{"compound": "phenol adsorbed on bare TiN(100)", "system": "non-dissociative adsorption, θ = 0.86 nm⁻²", "method": "rev-vdW-DF2", "shortest O(adsorbate)-Ti(surface) bond length [Å]": 2.43}
{"compound": "H2O(ads) on the mixed Si–Ti termination of C54-TiSi2(131) (unit cell edges a < b < c)", "method": "rev-vdW-DF2", "shortest adsorbate-to-substrate O–Ti bond distance [Å]": 2.17, "r(O–H) within the adsorbate [Å]": 0.98}
{"compound": "MeOH adsorbed on bare Ti(0001)", "system": "coverage 0.84 per nm², intact", "method": "vdW-DF2", "remark": "at best metastable, as a reacted form is lower in r2SCAN+rVV10", "shortest O(adsorbate)-Ti(surface) bond length [Å]": 2.38}
{"compound": "RuO4 on bare tetragonal rutile TiO2(110)", "system": "non-dissociative adsorption, θ = 0.87 nm⁻²", "method": "r2SCAN+rVV10", "shortest O(adsorbate)-Ti(surface) bond length [Å]": 2.35, "largest adsorption-induced change in Ru-O bond length [Å]": 0.019}